Calculations on atomic O adsorbed on fluorinated α-Al2O3(0001), with 15.3 bridging F per nm² (areal density of adsorbates: 0.73 nm⁻²) with ωB97M-V//r²SCAN+rVV10 (remark: not checked against measurements; at best metastable, as a reacted form is lower in r2SCAN+rVV10) yield an adsorption energy (negative if bound) of -0.07 eV and an adsorption energy (against half a free O2 molecule) of 2.60 eV.
Calculations on HF at the β-Si3N4(0001) surface with F and NH densities of 6.0 and 6.0 per nm² (molecularly adsorbed at 0.67 per nm²) with RPA+rSE@PBEsol//r²SCAN+rVV10 (remark: not checked against measurements) yield an adsorption energy (negative if bound) of -0.34 eV.
Calculations on C2H6* on Co/Si-terminated CoSi2(110) with rev-vdW-DF2 (remark: this method missed its lab check) yield an adsorption energy (negative if bound) of -0.26 eV and a formation energy (against CH4(g) and H2(g)) of 0.46 eV.
Calculations on SiHMe3 adsorbed on bare β-Ga2O3(010) (molecularly adsorbed at 0.73 per nm²) with rev-vdW-DF2//r²SCAN+rVV10 (remark: not checked against measurements; the surface is metastable, as it has a lower form; at best metastable, as a reacted form is lower in r2SCAN+rVV10) yield an adsorption energy (negative if bound) of -0.97 eV.